According to PBEsol, a neutral Ni vacancy in NiWO4 (space group P2/c) (24-atom cell, from the pure elements) (remark: not the ground state) has a formation energy E_f of 2.37 eV. At the r2SCAN level, neutral tantalum on the lead site (TaPb) in TaScPb₂O₆ (space group Amm2, orthorhombic) (30-atom supercell, elemental reference states) (remark: doubtful: it includes the strain energy of another functional's geometry) shows a formation energy E_f of 1.45 eV. According to PBEsol, neutral niobium on the tantalum site (NbTa) in NbTaN₂ (space group P6̄m2, hexagonal) (36-atom supercell, elemental reference states) has a formation energy E_f of -0.01 eV. According to r2SCAN, the neutral titanium vacancy (VTi) in TiSi (space group Cmmm, orthorhombic) (Ti-rich case, periodic cell with 32 atoms) (remark: doubtful: it includes the strain energy of another functional's geometry) has a formation energy E_f of 1.43 eV. At the PBE level, the neutral aluminum vacancy (VAl) in AlScB₂N₄ (space group Pm, monoclinic) (32-atom supercell, elemental reference states) (remark: doubtful: it includes the strain energy of another functional's geometry) shows a formation energy E_f of 5.84 eV. According to PBEsol, neutral tellurium on the indium site (TeIn) in NaCl-type InTe (Te-rich case, periodic cell with 32 atoms) has a formation energy E_f of 0.23 eV. At the PBE+D4 level, the neutral indium vacancy (VIn) in InKTe₂ (space group I4/mcm, tetragonal) (32-atom supercell, elemental reference states) (remark: doubtful: it includes the strain energy of another functional's geometry) shows a formation energy E_f of 3.59 eV. At the r2SCAN level, the neutral oxygen interstitial (Oᵢ) in GaMo₂C MAX phase (32-atom supercell, elemental reference states) (remark: doubtful: it includes the strain energy of another functional's geometry) shows a formation energy E_f of -0.51 eV. According to AM05, a neutral native carbon interstitial (Cᵢ) in SnSiC₂ (space group P3m1, trigonal) (36-atom supercell, elemental reference states) (remark: doubtful: it includes the strain energy of another functional's geometry) has a formation energy E_f of 3.73 eV. According to PBEsol, the neutral indium vacancy (VIn) in InAc₃ (space group P6₃/mmc, hexagonal) (Ac-rich case, periodic cell with 24 atoms) has a formation energy E_f of 1.98 eV. According to PBEsol, a neutral O vacancy (next to 1 P) in Li2TaPO6 (space group R3) (40-atom cell, from the pure elements) has a formation energy E_f of 5.38 eV. At the WC level, the neutral oxygen vacancy (VO) (site 2 of 2) in ordoñezite (ZnSb₂O₆) (36-atom supercell, elemental reference states) (remark: doubtful: it includes the strain energy of another functional's geometry) shows a formation energy E_f of 2.93 eV. At the PBEsol level, a neutral As-on-Al antisite in zinc-blende AlAs (space group F-43m) (32-atom cell, Al-rich) shows a formation energy E_f of 3.10 eV. According to PET-OMAD-S (machine-learned potential), the neutral titanium vacancy (VTi) in Ru₂NbTi (space group Fm3̄m, cubic) (32-atom supercell, elemental reference states) has a formation energy E_f of 1.81 eV. According to PET-OMAD-S (machine-learned potential), a neutral C vacancy (next to 1 Hf and 3 Si) in HfSiC2 (space group P3m1) (32-atom cell, from the pure elements) has a formation energy E_f of 0.98 eV. At the LDA level, a neutral native aluminum interstitial (Alᵢ) in AlIn₂Sb₃ (space group P3m1, trigonal) (24-atom supercell, elemental reference states) (remark: doubtful: it includes the strain energy of another functional's geometry) shows a formation energy E_f of 1.37 eV. According to PBE+D3(BJ), neutral sulfur on the arsenic site (SAs) in Sb₂AsS₂ (space group C2/m, monoclinic) (30-atom supercell, elemental reference states) has a formation energy E_f of -0.12 eV. At the r2SCAN level, a neutral As vacancy in CaAuAs (space group P63/mmc) (24-atom cell, from the pure elements) (remark: doubtful) shows a formation energy E_f of 2.47 eV. At the SCAN level, the neutral carbon vacancy (VC) in 2H-SiC (space group P6₃mc, hexagonal) (Si-rich case, periodic cell with 36 atoms) (remark: doubtful: it includes the strain energy of another functional's geometry) shows a formation energy E_f of 4.78 eV. According to vdW-DF-C09, the neutral oxygen vacancy (VO) (site 1 of 2) in Pb₂Sr₂O₃S (space group Fmm2, orthorhombic) (32-atom supercell, elemental reference states) has a formation energy E_f of 3.66 eV. At the PET-OMat-S+D3(BJ) (machine-learned potential) level, the neutral sulfur vacancy (VS) (site 2 of 4) in MoWS₂Se₂ (space group P3m1, trigonal) (36-atom supercell, elemental reference states) shows a formation energy E_f of 3.46 eV. According to PET-OMAD-S (machine-learned potential), a neutral Te vacancy in TeO2 (space group P43212) (24-atom cell, Te-rich) has a formation energy E_f of 5.22 eV. According to PBEsol, a neutral Mo vacancy (next to 4 Mo and 4 Re) in Mo3Re (space group P4/mmm) (32-atom cell, Re-rich) has a formation energy E_f of 2.46 eV. At the PBE level, a neutral N vacancy (site 1 of 3) in ZrTiNbN3 (space group Imm2) (30-atom cell, from the pure elements) shows a formation energy E_f of 2.39 eV.